Simulation summary

Q: What does EAM (force field) give for intermetallic ZrW2Mo in No. 10 (under +4.5% shear between [001] and [010])?
A: The strain energy Es is 11.87 meV per atom and the shearing stress is 4.983 GPa.

Task: estimate the PBEsol result for intermetallic Nb2Zr3Al in No. 155.
Answer: calculated density 6.902 g/cm^3, mean nearest-neighbour (NN) spacing 2.996 Å, a 5.214 Å, cell length c 14.91 Å and average distance from the Nb site to its 12 nearest neighbors 3.024 Å

Task: estimate the HSE06 result for hexagonal perovskite rubidium nickel chloride (under biaxial strain of -3% in the (0001) plane, other dimensions fixed).
Answer: calculated bandgap 3.8 eV

Task: estimate the PBEsol result for L12 Pt3Mn in No. 221 (NSP calculation) (remark: doubtful: it includes the strain energy of another functional's geometry).
Answer: energy referenced to the solution from a ferromagnetic initial guess 1253 meV per Mn atom

Q: What does r²SCAN+D4 give for Al3NPAs in No. 156 (+1.2% uniaxial strain parallel to [0001])?
A: The atomic volume is 18 Å^3/atom.

Task: estimate the PBE result for Nb3Cr3C (niobium chromium carbide) in No. 227.
Answer: largest single-site spin moment (m_max) 0.000 μ_B

Task: estimate the Stillinger-Weber (force field) result for ordered CdSe0.5S0.5 in No. 115.
Answer: wavenumber of the lowest-lying optical phonon at the Brillouin zone centre (negative if imaginary) 118.1 cm⁻¹

Task: estimate the PBEsol result for Si2GeO6 in No. 21.
Answer: conduction-band effective mass 0.54 mₑ

Q: What does rev-vdW-DF2 give for ordered Ge2.5Sn0.5N4 in No. 82 (remark: doubtful)?
A: The hole effective mass (harmonic mean over directions) is 1.730 mₑ.

Task: estimate the PBE result for KScZr2O6 (potassium scandium zirconium oxide) in No. 38.
Answer: conduction-band effective mass 1.65 mₑ

Q: What does PBEsol give for CO2 in C2 (-1.5% biaxial strain in the (001) plane)?
A: The a is 5.969 Å, the b-axis length is 9.842 Å, the cell length c is 4.028 Å, the calculated density is 2.696 g/cm^3, the mean nearest-neighbour (NN) spacing is 1.383 Å and the minimum distance from C to its nearest neighbors is 1.370 Å.
When unstrained CO2 (solid, Pa-3) is measured, the density is 1.568 g/cm³ (solid).

Task: estimate the HSE06@PBE result for Li2TaNbO6 (lithium tantalum niobium oxide) in No. 146 (under an applied pressure of 2.5 GPa).
Answer: calculated direct gap Eg,dir 6.033 eV

Q: What does PBEsol give for an ultrathin sheet of HfZr2S6 (hafnium zirconium sulfide) (uniaxial ΔL/L0 = +0.75% along the in-plane direction orthogonal to a shortest lattice vector)?
A: The calculated bandgap is 1.0 eV.

Task: estimate the PBEsol result for intermetallic MgLu2Ta in No. 225.
Answer: calculated density 10.36 g/cm^3, mean nearest-neighbour (NN) spacing 3.068 Å, a 7.086 Å and average distance from the Ta site to its 8 nearest neighbors 3.068 Å

Task: estimate the r2SCAN result for intermetallic CrFePtNi in No. 25 (under biaxial strain of +1.5% in the (100) plane).
Answer: electronic density of states near the Fermi level (within about 0.4 eV) 0.800 states/eV per atom, spin polarization near the Fermi level -3.13 %, largest single-site spin moment (m_max) 3.193 μ_B, strain energy Es 6.252 meV per atom and mean biaxial stress (tension positive) 5.345 GPa

Task: estimate the LDA result for CdSn2O3 (cadmium tin oxide) in No. 129.
Answer: atomic volume 18 Å^3/atom